Compound & Space group & Case & Functional & Remark & Result & expt. \\
\hline
calcium pyroarsenate (Ca$_{2}$As$_{2}$O$_{7}$) & C2/m, monoclinic & in the Ca$_{2}$Ta$_{2}$O$_{7}$ lattice & HISS & - & calculated smallest direct gap 6.037 eV & - \\
KCuAl$_{2}$Se$_{4}$ & I$\bar{4}$, tetragonal & - & DFT-HSE06 & - & calculated smallest direct gap 2.490 eV & - \\
lithium superoxide (LiO$_{2}$) & Immm, orthorhombic & - & DFT-HSE06 & doubtful & calculated smallest direct gap 1.865 eV & - \\
MgCu$_{2}$SnSeTe$_{3}$ & Cm, monoclinic & - & DFT-HSE06 & - & calculated smallest direct gap 0.939 eV; hole mass (harmonic mean over directions) 0.257 m_e & - \\
Sr$_{5}$MgO$_{6}$ & C2/m, monoclinic & +2% biaxial strain parallel to (100) & DFT-r2SCAN & - & calculated smallest direct gap 4.015 eV & - \\
MgHg$_{4}$Se$_{5}$ & I$\bar{4}$, tetragonal & - & DFT-HSE06 & - & calculated smallest direct gap 0.553 eV; hole mass (harmonic mean over directions) 0.137 m_e & - \\
Ca$_{2}$HfS$_{4}$ & I4/mmm, tetragonal & - & PBE0 & - & calculated smallest direct gap 2.145 eV & - \\
Cd$_{2}$HgZn$_{3}$S$_{6}$ & P3m1, trigonal & +2% biaxial strain parallel to (10$\bar{1}$0) & GLLB-SC & - & calculated smallest direct gap 1.682 eV & - \\
CaBi$_{2}$ZrO$_{6}$ & R3, rhombohedral & P = 6 GPa & DFT-HSE06 & - & calculated smallest direct gap 4.307 eV & - \\
Na$_{2}$HgSe$_{2}$ & I4/mmm, tetragonal & +1.6% biaxial strain parallel to (001) & DFT-HSE06 & - & calculated smallest direct gap 2.399 eV & - \\
InAl$_{4}$N$_{2}$P$_{3}$ & R3m, rhombohedral & +3% equibiaxial strain in (10$\bar{1}$0), other strain components zero & DFT-HSE06 & - & calculated smallest direct gap 0.231 eV; energy relative to the unstrained cell 24.48 meV/atom; mean in-plane stress, positive in tension 7.111 GPa & - \\
zinc-blende gallium nitride & F$\bar{4}$3m, cubic & P = 4 GPa & DFT-HSE06 & - & calculated smallest direct gap 3.202 eV & GaN (zincblende, F-43m) at ambient pressure: band gap = 3.3 eV (0 K) \\
Cs$_{5}$ClI$_{4}$ & Immm, orthorhombic & - & RS-DDH & - & calculated smallest direct gap 6.436 eV & - \\
As1 Rb1 S2 & #9 & - & DFT (LDA) & - & calculated smallest direct gap 1.915 eV & - \\
ScInN$_{2}$ & P4/nmm, tetragonal & - & DFT-HSE06 & - & calculated smallest direct gap 1.716 eV & - \\
Na$_{2}$LiTaS$_{4}$ & P$\bar{4}$2m, tetragonal & uniaxial strain ∥ [100]: +1% & TPSSh & - & calculated smallest direct gap 4.154 eV & - \\
InAl$_{3}$As$_{2}$Sb$_{2}$ & R3m, rhombohedral & P = 3 GPa & DFT-PBEsol & - & calculated smallest direct gap 0.563 eV & - \\
RbKLi$_{2}$Se$_{2}$ & P4mm, tetragonal & - & DFT-r2SCAN & - & calculated smallest direct gap 3.075 eV & - \\
Sr$_{2}$H$_{4}$SeS$_{3}$ & Cm, monoclinic & uniaxial strain ∥ [001]: -1% & PBE0 & - & calculated smallest direct gap 5.247 eV & - \\
Pb2GeO4 & P1 & - & DFT (LDA) & - & calculated smallest direct gap 2.057 eV & - \\
Pb$_{3}$SnO$_{6}$ & R$\bar{3}$, rhombohedral & - & DFT-HSE06 & - & calculated smallest direct gap 2.555 eV & - \\
Al2AsSb & P-4m2 & +1.2% biaxial strain in the (001) plane & vdW-DF-cx & - & calculated smallest direct gap 0.674 eV & - \\
Al$_{5}$N$_{2}$PAs$_{2}$ & Cm, monoclinic & - & DFT-PBEsol & - & calculated smallest direct gap 0.556 eV & - \\
Sr$_{2}$Ag$_{2}$AsPO$_{8}$ & Amm2, orthorhombic & uniaxial strain ∥ [010]: -1% & DD-RSH-CAM & - & calculated smallest direct gap 6.191 eV & - \\
Ga$_{2}$CS & I$\bar{4}$2d, tetragonal & -1.2% biaxial strain parallel to (100) & r²SCAN+D4 & - & calculated smallest direct gap 1.951 eV & - \\
Ag$_{3}$As$_{11}$ & Cm, monoclinic & - & AM05 & - & calculated smallest direct gap 0.617 eV & - \\
Cd$_{5}$OTe$_{4}$ & I$\bar{4}$m2, tetragonal & - & RS-DDH & - & calculated smallest direct gap 1.142 eV & - \\
InSiP & R3m, rhombohedral & - & DD-PBE0 & - & calculated smallest direct gap 1.261 eV & - \\
Al5P2As2Sb & R3m & - & GW (G₀W₀@HSE06) & - & calculated smallest direct gap 1.895 eV & - \\
Mg4ZnO5 & Immm & at 6 GPa & B3LYP & - & calculated smallest direct gap 6.187 eV & - \\
WMo3S6Te2 & P3m1 & +1.2% biaxial strain in the (0001) plane & DFT-HSE06 & - & calculated smallest direct gap 1.508 eV & - \\
CaSiTeO$_{6}$ & P$\bar{6}$c2, hexagonal & - & revM06 & - & calculated smallest direct gap 7.736 eV & - \\